When C11H11NOS2 in P-1 is calculated with r2SCAN+rVV10, the mean Bader atomic volume of carbon is 9.8 Å^3, the mean Bader atomic volume of hydrogen is 6.0 Å^3, the mean Bader atomic volume of oxygen is 13.9 Å^3, the mean Bader atomic volume of nitrogen is 12.3 Å^3 and the mean Bader atomic volume of sulfur is 26.4 Å^3.

We ran r2SCAN on Ni5YP3 in Cmcm, orthorhombic and found that its mean Bader atomic volume of yttrium is 15.0 Å^3, its mean Bader atomic volume of nickel is 11.0 Å^3 and its mean Bader atomic volume of phosphorus is 15.3 Å^3.

We ran r2SCAN+rVV10 on arsenic(III) fluoride (AsF3) in Pna21, orthorhombic and found that its mean Bader atomic volume of arsenic is 14.4 Å^3 and its mean Bader atomic volume of fluorine is 15.2 Å^3.

When Np3PbK3S8 in R-3m, rhombohedral is calculated with r2SCAN+rVV10, the mean Bader atomic volume of potassium is 21.7 Å^3, the mean Bader atomic volume of lead is 24.2 Å^3, the mean Bader atomic volume of neptunium is 20.0 Å^3 and the mean Bader atomic volume of sulfur is 33.4 Å^3.